DFT results

At the r2SCAN on r2SCAN+rVV10 geometries level, a free-standing (010) film of 6 cation layers cut from polar orthorhombic (Pca21) HfO2 (polar axis c, 2×1 cell, bare, doped with 1 Ti for Hf per 53 Å² cell, dopants in the outermost cation layer at the face with the higher vacuum level before doping) (remark: the same calculation in r2SCAN+rVV10 missed its lab check) shows an E$_{seg}$ (vs. middle of the film, negative = favorable) of -0.750 eV per Ti.